At the r²SCAN level, Hf₃Pd₄Si₄ [Immm] shows a theoretical bandgap energy of 0.0 eV.

According to r²SCAN, LaGaSe₂ [R3̄m] has a theoretical bandgap energy of 1.4 eV.